Simulation summary

optB86b-vdW gives Mn4FeCoGe2 [P-4m2] (1 + 1 superlattice) (remark: doubtful) a net magnetic moment μ of 0.63 Bohr magnetons per atom.
r²SCAN predicts that AlAuPt [Cmmm] (1 + 1 superlattice) has a bulk modulus of 162 GPa.
GGA-PBEsol predicts that Ru4HgCdP2 [Amm2] (1 + 1 superlattice) has a theoretical band gap of 0.00 eV.
r²SCAN predicts that NaLiTa2O6 [R3] (2 + 2 superlattice) (remark: doubtful) has a hole conductivity effective mass (directional harmonic mean) of 2.821 m0.